Simulation summary

Task: estimate the r²SCAN result for a Zn atom (bonded to 4 O; 3.56 Å from the defect) at an O vacancy (charge 0; the missing O was bonded to 1 Ga and 3 Zn; nearest metals Ga at 1.4 Å, Zn at 1.7 Å, Zn at 2.0 Å, Zn at 2.2 Å and In at 2.9 Å) in amorphous In-Ga-Zn-O (In:Ga:Zn = 1:1:2) (remark: not checked against measurements; a learned potential made the glass; with the core hole its sign may differ).
Answer: initial-state Zn 1s binding-energy shift (relative to its element's mean in the defect-free film) -0.16 eV and initial-state Zn 1s binding-energy shift (relative to the same atom without the defect) -0.02 eV

Task: estimate the r²SCAN result for a Zn atom (bonded to 5 O; to 4 O without the defect; 2.74 Å from the defect) at interstitial H (charge +1; as a hydroxyl; nearest metals Zn at 2.3 Å, Zn at 2.4 Å, Zn at 2.4 Å, Zn at 2.6 Å and Zn at 2.7 Å) in amorphous In-Ga-Zn oxide (In:Ga:Zn = 1:1:4) (remark: not checked against measurements; a learned potential made the glass; includes a lasting rearrangement of the glass; without the cell's charged background, about 0.2 eV higher per unit of positive charge; with the core hole its sign may differ).
Answer: initial-state Zn 1s binding-energy shift (relative to its element's mean in the defect-free film) -0.06 eV and initial-state Zn 1s binding-energy shift (relative to the same atom without the defect) -0.05 eV

Task: estimate the r²SCAN result for a Zn atom (bonded to 4 O; 3.72 Å from the defect) at an O vacancy holding two H (charge 0; as two H on metals; the missing O was bonded to 2 In and 2 Zn; nearest metals In at 2.2 Å, In at 2.2 Å, Zn at 2.6 Å, Zn at 3.1 Å and In at 3.7 Å) in amorphous In-Ga-Zn oxide (In:Ga:Zn = 2:1:2) (remark: not checked against measurements; a learned potential made the glass; with the core hole its sign may differ).
Answer: initial-state Zn 1s binding-energy shift (relative to its element's mean in the defect-free film) 0.60 eV and initial-state Zn 1s binding-energy shift (relative to the same atom without the defect) 0.13 eV

Q: What does r²SCAN give for a Zn atom (bonded to 4 O and 1 H; to 4 O without the defect; 1.72 Å from the defect) at interstitial H (charge -1; as H on metal; nearest metals Zn at 1.7 Å, Zn at 1.7 Å, Zn at 2.6 Å, Ga at 2.6 Å and Zn at 3.4 Å) in amorphous Ga-Zn oxide (Ga:Zn = 1:2) (remark: not checked against measurements; a learned potential made the glass; usually not the lowest form at this charge; without the cell's charged background, about 0.2 eV higher per unit of positive charge; with the core hole its sign may differ)?
A: The initial-state Zn 1s binding-energy shift (relative to its element's mean in the defect-free film) is 0.13 eV and the initial-state Zn 1s binding-energy shift (relative to the same atom without the defect) is -0.16 eV.

Q: What does r²SCAN give for a Zn atom (bonded to 4 O; 3.50 Å from the defect) at an O vacancy (charge 0; the missing O was bonded to 3 In; nearest metals In at 1.8 Å, In at 1.9 Å, In at 2.7 Å, Zn at 3.0 Å and Zn at 3.3 Å) in amorphous In-Zn oxide (In:Zn = 1:1) (remark: not checked against measurements; a learned potential made the glass; with the core hole its sign may differ)?
A: The initial-state Zn 1s binding-energy shift (relative to its element's mean in the defect-free film) is 0.30 eV and the initial-state Zn 1s binding-energy shift (relative to the same atom without the defect) is -0.13 eV.

Task: estimate the r²SCAN result for a Zn atom (bonded to 4 O; 3.20 Å from the defect) at an O vacancy holding one H (charge +1; as H on metal; the missing O was bonded to 3 In; nearest metals In at 2.1 Å, In at 2.3 Å, In at 2.4 Å, In at 2.9 Å and Zn at 3.2 Å) in amorphous In-Ga-Zn-O (In:Ga:Zn = 10:1:1) (remark: not checked against measurements; a learned potential made the glass; without the cell's charged background, about 0.2 eV higher per unit of positive charge; with the core hole its sign may differ).
Answer: initial-state Zn 1s binding-energy shift (relative to its element's mean in the defect-free film) 0.21 eV and initial-state Zn 1s binding-energy shift (relative to the same atom without the defect) -0.05 eV

Task: estimate the r²SCAN result for a Zn atom (bonded to 4 O; 3.31 Å from the defect) at an O vacancy (charge +2; the missing O was bonded to 2 In and 1 Ga; nearest metals In at 2.5 Å, In at 2.6 Å, Ga at 2.6 Å, Ga at 3.2 Å and Zn at 3.2 Å) in amorphous phase of InGaZnO$_{4}$ (3 K/ps quench) (remark: not checked against measurements; a learned potential made the glass; without the cell's charged background, about 0.2 eV higher per unit of positive charge; with the core hole its sign may differ).
Answer: initial-state Zn 1s binding-energy shift (relative to its element's mean in the defect-free film) 0.12 eV and initial-state Zn 1s binding-energy shift (relative to the same atom without the defect) 0.10 eV

Q: What does r²SCAN give for a Zn atom (bonded to 4 O; 3.26 Å from the defect) at interstitial H (charge -1; as a hydroxyl; nearest metals In at 2.6 Å, Zn at 2.6 Å, In at 2.6 Å, In at 2.6 Å and Zn at 2.7 Å) in amorphous In-Ga-Zn-O (In:Ga:Zn = 2:1:1) (remark: not checked against measurements; a learned potential made the glass; it may ionize in a larger cell; metals trap two of the electrons, and in HSE06 such forms are almost never as stable as charge +1; without the cell's charged background, about 0.2 eV higher per unit of positive charge; with the core hole its sign may differ)?
A: The initial-state Zn 1s binding-energy shift (relative to its element's mean in the defect-free film) is 0.07 eV and the initial-state Zn 1s binding-energy shift (relative to the same atom without the defect) is -0.03 eV.

Task: estimate the r²SCAN result for a Zn atom (bonded to 4 O; 2.80 Å from the defect) at interstitial H (charge -1; as a hydroxyl; nearest metals Zn at 2.3 Å, Zn at 2.4 Å, Zn at 2.8 Å, Zn at 2.8 Å and In at 2.8 Å) in amorphous In-Ga-Zn-O (In:Ga:Zn = 5:1:6) (remark: not checked against measurements; a learned potential made the glass; it may ionize in a larger cell; metals trap two of the electrons, and in HSE06 such forms are almost never as stable as charge +1; includes a lasting rearrangement of the glass; without the cell's charged background, about 0.2 eV higher per unit of positive charge; with the core hole its sign may differ).
Answer: initial-state Zn 1s binding-energy shift (relative to its element's mean in the defect-free film) -0.01 eV and initial-state Zn 1s binding-energy shift (relative to the same atom without the defect) 0.03 eV

Task: estimate the r²SCAN result for a Zn atom (bonded to 4 O; 3.90 Å from the defect) at an O vacancy holding two H (charge 0; as two H on metals; the missing O was bonded to 1 In and 3 Zn; nearest metals Zn at 2.0 Å, Zn at 2.1 Å, In at 2.4 Å, Zn at 2.6 Å and Zn at 2.6 Å) in amorphous ternary oxide containing indium and zinc in a mole ratio of 1 to 5 (remark: not checked against measurements; a learned potential made the glass; with the core hole its sign may differ).
Answer: initial-state Zn 1s binding-energy shift (relative to its element's mean in the defect-free film) 0.29 eV and initial-state Zn 1s binding-energy shift (relative to the same atom without the defect) -0.12 eV

Task: estimate the r²SCAN result for a Zn atom (bonded to 4 O; 3.99 Å from the defect) at an O vacancy holding one H (charge +1; as H on metal; the missing O was bonded to 1 Ga and 3 Zn; nearest metals Zn at 1.7 Å, Zn at 1.9 Å, Zn at 2.2 Å, Ga at 2.9 Å and Zn at 2.9 Å) in amorphous In-Ga-Zn-O (In:Ga:Zn = 1:3:6) (remark: not checked against measurements; a learned potential made the glass; without the cell's charged background, about 0.2 eV higher per unit of positive charge; with the core hole its sign may differ).
Answer: initial-state Zn 1s binding-energy shift (relative to its element's mean in the defect-free film) 0.04 eV and initial-state Zn 1s binding-energy shift (relative to the same atom without the defect) 0.11 eV

Q: What does r²SCAN give for a Zn atom (bonded to 4 O; 3.52 Å from the defect) at an O vacancy (charge 0; the missing O was bonded to 3 Ga; nearest metals Ga at 1.4 Å, Ga at 1.5 Å, Ga at 2.1 Å, Ga at 3.2 Å and Ga at 3.3 Å) in amorphous Ga-Zn oxide (Ga:Zn = 5:1) (remark: not checked against measurements; a learned potential made the glass; with the core hole its sign may differ)?
A: The initial-state Zn 1s binding-energy shift (relative to its element's mean in the defect-free film) is 0.41 eV and the initial-state Zn 1s binding-energy shift (relative to the same atom without the defect) is 0.32 eV.